DFT results

Task: estimate the SOGGA11-X result for Mg2SnGeAs4 (space group I-4) (remark: doubtful: it includes the strain energy of another functional's geometry).
Answer: mixing energy relative to MgGeAs2 and MgSnAs2 in the I-42d structure 4.148 meV per atom